DFT results

Task: estimate the rMGGAC result for the (11-20) surface of Cs3Cl2Br (P-3m1) (12.4 Å film).
Answer: theoretical lowest direct bandgap 5.119 eV

Task: estimate the EAM (force field) result for Zr5Ni2Pt (P-4m2).
Answer: mean atomic volume 18.9 Å^3/atom